Simulation summary

Within r²SCAN+U, BaMoF7 [P21/m] is found to have an EFG Vzz (Ba) of -3.42 ×10²¹ V/m², an asymmetry parameter of the electric field gradient at Ba of 0.98, a modulus of the barium nuclear quadrupole coupling e²Qq/h of 19.5 MHz, a highest pure quadrupole resonance frequency of barium of 11.2 MHz, an EFG Vzz (Mo) of 20.8 ×10²¹ V/m² and an asymmetry parameter of the electric field gradient at Mo of 0.08. Y₂Bi₂O₇ [Fd3̄m, cubic] was studied in DFT-r2SCAN, where its EFG Vzz (Y) equals -6.00 ×10²¹ V/m², its asymmetry parameter of the electric field gradient at Y equals 0.00, its EFG Vzz (Bi) equals 24.3 ×10²¹ V/m², its asymmetry parameter of the electric field gradient at Bi equals 0.00, its modulus of the bismuth nuclear quadrupole coupling e²Qq/h equals 248 MHz and its highest pure quadrupole resonance frequency of bismuth equals 41.4 MHz. hexagonal yttrium(III) hydroxide was studied in DFT-r2SCAN, where its EFG Vzz (Y) equals -4.42 ×10²¹ V/m², its asymmetry parameter of the electric field gradient at Y equals 0.00, its EFG Vzz (O) equals 12.7 ×10²¹ V/m², its asymmetry parameter of the electric field gradient at O equals 0.05, its modulus of the oxygen nuclear quadrupole coupling e²Qq/h equals 7.87 MHz and its highest pure quadrupole resonance frequency of oxygen equals 2.36 MHz. Within DFT-r2SCAN, YPt4Sn12 [Im-3] is found to have an EFG Vzz (Y) of 0.00 ×10²¹ V/m², an EFG Vzz (Sn) of -10.6 ×10²¹ V/m² and an asymmetry parameter of the electric field gradient at Sn of 0.63.